DFT results

alpha-quartz SiO2 in P3221, V_Si–Ge_Si complex, charge state 0 by r²SCAN (remark: such values missed their lab check) => O 1s initial-state CLS (binding-energy scale, perfect-crystal reference) of one atom at a distance of 3.1 Å from the defect centre -0.21 eV, O 1s initial-state CLS (binding-energy scale, perfect-crystal reference) of one atom at a distance of 3.3 Å from the defect centre -0.02 eV, O 1s initial-state CLS (binding-energy scale, perfect-crystal reference) of one atom at a distance of 3.6 Å from the defect centre 0.17 eV, O 1s initial-state CLS (binding-energy scale, perfect-crystal reference) of one atom at a distance of 3.7 Å from the defect centre -0.14 eV, O 1s initial-state CLS (binding-energy scale, perfect-crystal reference) of one atom at a distance of 4.2 Å from the defect centre 0.19 eV, O 1s initial-state CLS (binding-energy scale, perfect-crystal reference) of one atom at a distance of 4.3 Å from the defect centre 0.10 eV
monoclinic HfO2, F_O–F_O complex, O site (3 × Hf, 2.04–2.14 Å), q = -2 by r²SCAN (remark: such values missed their lab check) => oxygen 1s initial-state core-level shift (CLS) in binding energy with respect to the pristine crystal, for the one atom with the lower value among 2 inequivalent types 3.7 Å from the center of the defect -0.45 eV, O 1s BE(defective) − BE(pristine), initial state only, single atom, higher-valued of 2 kinds of site at 3.7 Å from the defect centre -0.36 eV, O 1s initial-state CLS (binding-energy scale, perfect-crystal reference) of one atom at a distance of 3.9 Å from the defect centre -0.32 eV, O 1s initial-state CLS (binding-energy scale, perfect-crystal reference) of one atom at a distance of 4.0 Å from the defect centre -0.49 eV, O 1s initial-state CLS (binding-energy scale, perfect-crystal reference) of one atom at a distance of 4.1 Å from the defect centre -0.29 eV, O 1s initial-state CLS (binding-energy scale, perfect-crystal reference) of one atom at a distance of 4.6 Å from the defect centre -0.53 eV
ordered Hf0.5Zr0.5O2 in Pc, V_Zr–V_O complex, ferroelectric orthorhombic phase with alternating (001) planes of Hf and Zr, q = -2, at the O site neighboring 2 Zr at 2.04–2.16 Å and 1 Hf at 2.13 Å by r²SCAN (remark: such values missed their lab check) => O 1s initial-state CLS (binding-energy scale, perfect-crystal reference) of one atom at a distance of 3.8 Å from the defect centre -0.19 eV
alpha-Al2O3 in R-3c, Ga on Al's site next to interstitial H, charge +1 by r²SCAN (remark: such values missed their lab check) => O 1s initial-state CLS (binding-energy scale, perfect-crystal reference) of one atom at a distance of 3.2 Å from the defect centre 0.68 eV, oxygen 1s initial-state core-level shift (CLS) in binding energy with respect to the pristine crystal, for the one atom with the lower value among 2 inequivalent types 3.4 Å from the center of the defect 0.35 eV, O 1s BE(defective) − BE(pristine), initial state only, single atom, higher-valued of 2 kinds of site at 3.4 Å from the defect centre 0.44 eV
beta-Ga2O3 in C2/m, interstitial C, charge +2 by r²SCAN (remark: such values missed their lab check) => oxygen 1s initial-state core-level shift (CLS) in binding energy with respect to the pristine crystal, for the one atom with the lower value among 2 inequivalent types 1.3 Å from the center of the defect 2.50 eV, O 1s BE(defective) − BE(pristine), initial state only, single atom, higher-valued of 2 kinds of site at 1.3 Å from the defect centre 3.04 eV, oxygen 1s initial-state core-level shift (CLS) in binding energy with respect to the pristine crystal, for the one atom with the lower value among 2 inequivalent types 2.6 Å from the center of the defect 0.65 eV, O 1s BE(defective) − BE(pristine), initial state only, single atom, higher-valued of 2 kinds of site at 2.6 Å from the defect centre 0.78 eV, O 1s initial-state CLS (binding-energy scale, perfect-crystal reference) of one atom at a distance of 2.8 Å from the defect centre 0.64 eV, O 1s initial-state CLS (binding-energy scale, perfect-crystal reference) of one atom at a distance of 2.9 Å from the defect centre 0.65 eV
m-ZrO2, O_i–H_i complex, O site (3 × Zr, 2.05–2.16 Å), q = +1 by r²SCAN (remark: such values missed their lab check) => O 1s initial-state CLS (binding-energy scale, perfect-crystal reference) of one atom at a distance of 3.3 Å from the defect centre 0.11 eV, O 1s initial-state CLS (binding-energy scale, perfect-crystal reference) of one atom at a distance of 3.5 Å from the defect centre 0.24 eV, oxygen 1s initial-state core-level shift (CLS) in binding energy with respect to the pristine crystal, for the one atom with the lower value among 2 inequivalent types 3.9 Å from the center of the defect 0.02 eV, O 1s BE(defective) − BE(pristine), initial state only, single atom, higher-valued of 2 kinds of site at 3.9 Å from the defect centre 0.16 eV, O 1s initial-state CLS (binding-energy scale, perfect-crystal reference) of one atom at a distance of 4.4 Å from the defect centre 0.32 eV
c-In2O3, F_i–Sn_In complex, charge state 0, at the In site with 6 O neighbors at 2.18 Å by r²SCAN (remark: such values missed their lab check) => O 1s initial-state CLS (binding-energy scale, perfect-crystal reference) of one atom at a distance of 3.4 Å from the defect centre 0.33 eV, O 1s initial-state CLS (binding-energy scale, perfect-crystal reference) of one atom at a distance of 3.7 Å from the defect centre -0.49 eV, O 1s initial-state CLS (binding-energy scale, perfect-crystal reference) of one atom at a distance of 4.0 Å from the defect centre -0.53 eV, O 1s initial-state CLS (binding-energy scale, perfect-crystal reference) of one atom at a distance of 4.1 Å from the defect centre 0.46 eV
wurtzite ZnO in P63mc, point defect Mo_Zn, charge state +4 by r²SCAN (remark: such values missed their lab check) => oxygen 1s initial-state core-level shift (CLS) in binding energy with respect to the pristine crystal, for the one atom with the lower value among 2 inequivalent types 1.8 Å from the center of the defect 3.27 eV, mean O 1s BE shift vs. defect-free bulk in the initial-state approximation (3 atoms 1.8 Å from the defect centre, higher-valued of 2 groups at this distance) 3.36 eV, O 1s initial-state CLS (binding-energy scale, perfect-crystal reference) of one atom at a distance of 2.3 Å from the defect centre 2.04 eV
Si2N2O in Cmc21, vacancy of O, charge -2 by r²SCAN (remark: such values missed their lab check) => O 1s initial-state CLS (binding-energy scale, perfect-crystal reference) of one atom at a distance of 3.4 Å from the defect centre -1.25 eV, N 1s initial-state CLS (binding-energy scale, perfect-crystal reference) of one atom at a distance of 3.6 Å from the defect centre -1.16 eV, O 1s initial-state CLS (binding-energy scale, perfect-crystal reference) of one atom at a distance of 3.6 Å from the defect centre -1.58 eV, N 1s initial-state CLS (binding-energy scale, perfect-crystal reference) of one atom at a distance of 3.7 Å from the defect centre -1.72 eV, N 1s initial-state CLS (binding-energy scale, perfect-crystal reference) of one atom at a distance of 4.9 Å from the defect centre -1.73 eV
hafnon (HfSiO4), point defect Ti_Hf, charge state 0 by r²SCAN (remark: such values missed their lab check) => initial-state chemical shift of the O 1s binding energy with respect to the defect-free host, averaged over 4 atoms located 2.0 Å from the center of the defect 0.14 eV, initial-state chemical shift of the O 1s binding energy with respect to the defect-free host, averaged over 4 atoms located 2.2 Å from the center of the defect 0.03 eV